{"formula": "NiPt2Co6Fe5", "sg": "P4mm, No. 99", "xc": "PET-OMat-S (machine-learned potential)", "elastic tensor component C44 [GPa]": 120.5}